## monoclinic BaMgSn$_{5}$ (Cc, no. 9)
PBE results
net magnetic moment: 0.00 μB/atom

## tetragonal AgCoMn2Se4 (I-4)
r2SCAN results
net magnetic moment: 0.75 μB/atom

## monoclinic ordered Na$_{0.2}$Li$_{0.8}$F (C2/m, no. 12)
PBE results
net magnetic moment: 0.00 μB/atom

## triclinic Mn$_{3}$GaV$_{2}$O$_{8}$ (P1, no. 1)
r2SCAN results
net magnetic moment: 0.29 μB/atom

## tetragonal Lu$_{2}$InH (I$\bar{4}$m2, no. 119)
r2SCAN results
net magnetic moment: 0.05 μB/atom

## tetragonal Sr$_{3}$Fe$_{2}$O$_{4}$Cl$_{2}$ (I4/mmm, no. 139)
PBE results
net magnetic moment: 0.00 μB/atom

## Li2MgIn (Fm-3m)
r2SCAN results
net magnetic moment: 0.00 μB/atom

## KCN (Cc)
r2SCAN results
net magnetic moment: 0.00 μB/atom

## orthorhombic PtGeTe (Pca2$_{1}$, no. 29)
r²SCAN+rVV10 results
net magnetic moment: 0.00 μB/atom

## rhombohedral Bi$_{2}$Ge$_{2}$PoTe$_{4}$ (R3m, no. 160)
r²SCAN+D4 results
net magnetic moment: 0.00 μB/atom

## K5Te3 (I4/mcm)
PBE results
net magnetic moment: 0.12 μB/atom

## orthorhombic Cu$_{4}$AsTe$_{3}$ (Fmm2, no. 42)
r2SCAN results
net magnetic moment: 0.00 μB/atom